crystal & symmetry & functional & remark & E_form [eV atom⁻¹] \\
\hline
Hg1 Mn5 & Cmmm, no. 65 & DFT (PBEsol) & - & 0.24 \\
Al2 Fe5 & R-3m, no. 166 & SevenNet-0 (machine-learned potential) & - & -0.26 \\
CdGa4Sb4Se & R3m & PET-MAD-S 1.6 (machine-learned potential) & - & -0.33 \\
Ru1 Ta2 & P-3m1, no. 164 & revTPSS & doubtful: it includes the strain energy of another functional's geometry & -0.28 \\
Fe2Rh3Ge & P-3m1 & DFT-LDA & - & -0.16 \\
H8 Sn1 Sr2 & C2/m, no. 12 & DFT (PBEsol) & - & -0.14 \\
Ag1 Ga1 S4 Zn2 & Ama2, no. 40 & r2SCAN-L & doubtful: it includes the strain energy of another functional's geometry & -0.73 \\
Ba3 O8 Sn2 Sr1 & Amm2, no. 38 & r2SCAN meta-GGA & - & -2.65 \\